{"compound": "FeCoNi", "space_group": "P4/mmm", "method": "PBEsol", "mean density of states in a window of roughly ±0.2 eV centred on EF [states/eV per atom]": 1.069, "electron spin polarization in an energy window around EF [%]": -45.87, "polycrystalline shear modulus in the Voigt-Reuss-Hill approximation [GPa]": 99.31, "modulus of elasticity (Hill average) [GPa]": 257.1, "elastic stiffness constant C11 [GPa]": 385.8, "elastic stiffness constant C12 [GPa]": 62.67, "experiment": "FeCoNi (fcc, Fm-3m): shear modulus = 62.1 GPa, Young's modulus = 162.3 GPa (tensile test)"}
{"compound": "trigonal Zr8NO2", "space_group": "No. 164", "method": "PBEsol", "remark": "without LO-TO splitting", "top zone-centre optical mode [cm^-1]": 551}
{"compound": "Nb4IrRhAl6", "space_group": "P-3m1", "method": "HSE06", "calculated energy gap [eV]": 0.00}
{"compound": "tetragonal Hf2CrIn", "space_group": "No. 123", "method": "r2SCAN", "length of lattice vector a [Å]": 3.323, "c-axis lattice parameter [Å]": 6.871}
{"compound": "HfZr2S6", "space_group": "P-3m1", "system": "neutral S vacancy (next to 3 S and 4 Zr), 36-atom cell, from the pure elements", "method": "PBEsol", "formation energy E_f [eV]": -0.08}
{"compound": "rhombohedral SrTi4O8", "space_group": "No. 166", "method": "OFR2", "mean density of states in a window of roughly ±0.4 eV centred on EF [states/eV per atom]": 0.594}
{"compound": "cubic ordered Cr3Sn0.25Si0.75", "space_group": "No. 202", "method": "HSE06", "V/N [Å³/atom]": 11.6}
{"compound": "tetragonal YFe2GeP (100)", "space_group": "No. 107", "system": "film 5.8 angstroms in thickness", "method": "PBEsol", "remark": "doubtful", "net magnetization [μB/atom]": 0.31}